Simulation summary

We ran LAK on r²SCAN geometries on an H atom (of a hydroxyl; nearest O at 0.978 and 1.89 Å; its O has In at 2.15 Å (which has 5 O), In at 2.18 Å (6 O), In at 2.43 Å (7 O)) at interstitial H (charge +1; as a hydroxyl; nearest metals In at 2.6 Å, In at 2.7 Å, In at 2.8 Å, Ga at 2.8 Å and Zn at 2.9 Å) in amorphous InGaZnO4 (cooled at 270 K/ps) (remark: such values missed their lab check, which had only other elements; a learned potential made the glass; includes a lasting rearrangement of the glass) and found that its ²H quadrupole coupling constant C_Q is 0.255 MHz and its EFG asymmetry parameter η is 0.04.